compound  space group  case  method  remark  result  experimental value
monoclinic Cd3Zn4S7  Cm  neutral S interstitial, 28-atom host supercell  PBEsol  -  computed largest spacing between adjacent energy levels near the Fermi level 1.419 eV; computed E_gap (HOMO-LUMO) 1.419 eV  -
orthorhombic gallium (Ga)  Cmcm  (110) slab, film 15.7 angstroms in thickness  SOGGA  -  workfunction 3.99 eV  Ga (Cmce): work function = 4.32 eV (polycrystal, photoelectric effect)
orthorhombic La5Ge2Sb  Fmmm  Pb replacing Ge (site 2 of 2), 1-in-8 replacement  PBEsol  -  DOS within ~0.4 eV of EF 1.136 states/eV per atom  -
Ta3WS7Se  Cm  neutral N interstitial, 36-atom cell, from the pure elements  rev-vdW-DF2  doubtful: it includes the strain energy of another functional's geometry  E_f 1.22 eV  -
CsKNa2Te2  C2/m  Pb substituting for Na, 1 in 8  vdW-DF2  -  total magnetic moment per cell 1 μ_B; maximum local spin moment 0.628 μ_B  -
monoclinic In5Ga3TeSe7  Pm  -  HSE06+D3(BJ)  -  computed largest spacing between adjacent energy levels near the Fermi level 1.281 eV; computed E_gap (HOMO-LUMO) 1.281 eV  -
Co5NiB2  C2  -  PBEsol  -  volume 8.9 Å³ per atom  -
hexagonal YbPt2B(11-20) surface  P6222  film 3.6 angstroms in thickness  HISS  doubtful: it includes the strain energy of another functional's geometry  surface formation energy 1.39 J/m²  -
Ti2TaSn  P42/mmc  -  OFR2  -  DOS within ~0.4 eV of EF 1.377 states/eV per atom  -
orthorhombic Ag14GaSn  Amm2  neutral Ag vacancy (site 5 of 7), 32-atom host supercell  r2SCAN  -  DOS within ~0.4 eV of EF 0.291 states/eV per atom  -
HfZr2S6  R-3  Sn substituting for Hf, 1 in 4  DSH  -  computed largest spacing between adjacent energy levels near the Fermi level 1.713 eV; computed E_gap (HOMO-LUMO) 1.713 eV  -
tetragonal ZrCuGe  P4/nmm  -  BEEF-vdW  -  computed electronic band gap 0.00 eV  -
hexagonal IrCo(11-20) surface  P-6m2  film 5.3 angstroms in thickness  PBEsol+SOC  doubtful: it includes the strain energy of another functional's geometry  surface formation energy 3.07 J/m²  -
hexagonal LaRh3Ga2  P6/mmm  Hg replacing Ga, 16.7% Hg-doped  SG4  -  DOS within ~0.4 eV of EF 0.546 states/eV per atom  -
cubic Rh3Pt  Pm-3m  -  r2SCAN  -  DOS within ~0.4 eV of EF 1.456 states/eV per atom  -
monoclinic AgAlSSe  Cc  -  HSE06  -  ΔEf -0.83 eV per atom  -